DFT results

MoFeB2 (Amm2)
functional: r2SCAN
CIELAB lightness L*: 78
CIE 1976 a* coordinate: -1
b*: 6
chroma (C*_ab): 6